1. Sc₂Se₃ [Immm], uniaxially strained by -0.5% along [010]: PBEsol energy relative to the unstrained cell 0.326 meV/atom, uniaxial stress, positive in tension -0.785 GPa
2. FrNbS₄Tl₂ [I4̄2m], uniaxial strain ∥ [110]: +1.6%, transverse dimensions constant: r²SCAN energy relative to the unstrained cell 0.839 meV/atom, uniaxial stress, positive in tension 0.507 GPa
3. AgCl₄Cu₃ [I4̄2m], -0.8% isotropic strain within the (001) plane: MACE-MPA-0+D3(BJ) (machine-learned potential) energy relative to the unstrained cell 0.148 meV/atom, mean in-plane stress, positive in tension -0.140 GPa
4. MgO₂Zn [I4₁/amd], -0.75% isotropic strain within the (001) plane: WC energy relative to the unstrained cell 1.025 meV/atom, mean in-plane stress, positive in tension -2.386 GPa
5. HgSTe₄Zn₄ [R3m], uniaxially strained by +1% along [11̄00]: r²SCAN+D3(BJ) energy relative to the unstrained cell 0.496 meV/atom, uniaxial stress, positive in tension 0.577 GPa
6. GaGeP [P3m1], strained +1.5% in shear between [0001] and [112̄0]: PBEsol energy relative to the unstrained cell 0.676 meV/atom, shear stress 0.686 GPa
7. HfSn₂ [Cmcm], -0.75% isotropic strain within the (001) plane: MACE-MPA-0 (machine-learned potential) energy relative to the unstrained cell 0.976 meV/atom, mean in-plane stress, positive in tension -0.922 GPa
8. Cl₄Rb₃Tl [I4/mmm], -1.5% isotropic strain within the (100) plane: r²SCAN energy relative to the unstrained cell 2.486 meV/atom, mean in-plane stress, positive in tension -0.786 GPa
9. CdPb₄STe₄ [R3̄m], -0.8% isotropic strain within the (0001) plane: r²SCAN energy relative to the unstrained cell 0.878 meV/atom, mean in-plane stress, positive in tension -0.559 GPa
10. 8H-SZn [P6₃mc], (112̄0) biaxial strain, ε∥ = +1.6%, ε⊥ = 0: MACE-MPA-0 (machine-learned potential) energy relative to the unstrained cell 5.086 meV/atom, mean in-plane stress, positive in tension 2.430 GPa
11. CsNaPdH2 [I4mm], +1.5% biaxial strain in the (001) plane: PBEsol energy relative to the unstrained cell 1.125 meV/atom, mean in-plane stress, positive in tension 0.546 GPa
12. 1T-PtS₂, -3% isotropic strain within the (101̄0) plane: SevenNet-l3i5+D3(BJ) (machine-learned potential) energy relative to the unstrained cell 12.36 meV/atom, mean in-plane stress, positive in tension -3.840 GPa
13. ClNaO₂ [C2/c], uniaxially strained by +0.5% along [001]: r²SCAN energy relative to the unstrained cell 0.060 meV/atom, uniaxial stress, positive in tension 0.262 GPa
14. bismuthinite (Bi₂S₃), uniaxial strain ∥ [001]: -2.4%, transverse dimensions constant: r²SCAN+D3(BJ)-ATM energy relative to the unstrained cell 3.225 meV/atom, uniaxial stress, positive in tension -1.764 GPa
15. CdN₂Si [I4̄2d], +1.2% isotropic strain within the (001) plane: PET-MAD-S 1.6+D3(BJ) (machine-learned potential) energy relative to the unstrained cell 2.391 meV/atom, mean in-plane stress, positive in tension 2.664 GPa
16. HgNa₂O₂ [I4/mmm], uniaxially strained by -1% along [100]: PBEsol energy relative to the unstrained cell 0.433 meV/atom, uniaxial stress, positive in tension -0.717 GPa
17. CoCrCu₂O₄ [C2/m], (001) biaxial strain, ε∥ = +2.4%, ε⊥ = 0: PBEsol (remark: doubtful) energy relative to the unstrained cell 11.56 meV/atom
18. Be₄OSe₃ [P4̄3m], uniaxially strained by -1% along [110]: PBEsol energy relative to the unstrained cell 0.769 meV/atom, uniaxial stress, positive in tension -1.738 GPa
19. Ba2SrAs2 [P-3m1], -1.5% biaxial strain in the (0001) plane: r²SCAN energy relative to the unstrained cell 2.684 meV/atom, mean in-plane stress, positive in tension -0.733 GPa
20. BiIn₂Ni₄SbTi₄ [I4̄], -1.5% isotropic strain within the (001) plane: r²SCAN energy relative to the unstrained cell 6.423 meV/atom, mean in-plane stress, positive in tension -4.011 GPa
21. AgBS₂ [I4̄2d], -2% isotropic strain within the (001) plane: r²SCAN energy relative to the unstrained cell 4.682 meV/atom, mean in-plane stress, positive in tension -2.326 GPa
22. Al₄InP₄Sb [R3m], uniaxial strain ∥ [112̄0]: +3%, transverse dimensions constant: PET-OMat-S (machine-learned potential) energy relative to the unstrained cell 7.379 meV/atom, uniaxial stress, positive in tension 3.290 GPa
23. Ba₂Cl₆Sr [P6̄2m], strained +1.5% in shear between [11̄00] and [0001]: r²SCAN energy relative to the unstrained cell 0.401 meV/atom, shear stress 0.307 GPa
24. GaIn₂N₄Sc [C2/m], +1.5% isotropic strain within the (010) plane: PET-MAD-S 1.6 (machine-learned potential) energy relative to the unstrained cell 6.337 meV/atom, mean in-plane stress, positive in tension 5.739 GPa
25. antiperovskite OSnSr₃ [Pm3̄m], uniaxially strained by -0.8% along [001]: PBEsol+D3 energy relative to the unstrained cell 0.516 meV/atom, uniaxial stress, positive in tension -0.819 GPa
26. IrPSb [P2₁/c], +3% isotropic strain within the (001) plane: PBEsol energy relative to the unstrained cell 36.23 meV/atom, mean in-plane stress, positive in tension 9.961 GPa
27. AcF2I [P-3m1], -2.4% uniaxial strain along [1-100]: r²SCAN+rVV10 energy relative to the unstrained cell 4.127 meV/atom, uniaxial stress, positive in tension -2.341 GPa
28. Cd₃SSe₂TeZn [Cm], uniaxial strain ∥ [010]: +3%, transverse dimensions constant: PBEsol energy relative to the unstrained cell 5.787 meV/atom, uniaxial stress, positive in tension 2.245 GPa
29. spinel CdIn2O4 [Fd-3m], +1.2% biaxial strain in the (111) plane: r²SCAN energy relative to the unstrained cell 2.995 meV/atom, mean in-plane stress, positive in tension 2.845 GPa
30. Ag₂La₂O₅ [C2/m], (100) biaxial strain, ε∥ = -4.5%, ε⊥ = 0: SevenNet-l3i5 (machine-learned potential) energy relative to the unstrained cell 56.71 meV/atom, mean in-plane stress, positive in tension -14.33 GPa
31. orthorhombic CaGeO₃ perovskite, -1.5% isotropic strain within the (100) plane: PBEsol energy relative to the unstrained cell 5.477 meV/atom, mean in-plane stress, positive in tension -5.728 GPa
32. BaS2 [Immm], +1.2% biaxial strain in the (010) plane: PBEsol energy relative to the unstrained cell 1.632 meV/atom, mean in-plane stress, positive in tension 0.773 GPa